Computed values

## the reaction CCHCHCHC* → CHCHCHC* + C* on Ru(0001) precovered with 3.9 N per nm², 1.02 nm² cell
r2SCAN+rVV10//rev-vdW-DF2 results
remark: the same calculation in rev-vdW-DF2 missed its lab check on clean surfaces' barriers; the layer rearranges into a higher form than its reference, and a lower one may exist; the search may have missed a lower arrangement of the layer
forward activation barrier from the adsorbed reactant: 1.92 eV
reverse reaction barrier with respect to separately adsorbed products: 0.87 eV
ΔΔE_TS (covered − clean, each vs. gas phase): 1.31 eV